We ran PET-MAD-S 1.6 (machine-learned potential) on CaGa$_2$Sb$_2$ (R$\bar{3}$m, no. 166) and found that its C44 is 27.89 GPa, its ν (Hill average) is 0.268, its polycrystalline longitudinal elastic wave velocity v$_l$ is 3.994 km/s, its transverse acoustic velocity v$_T$ in polycrystalline form is 2.249 km/s and its Debye temperature (elastic) is 245.3 K.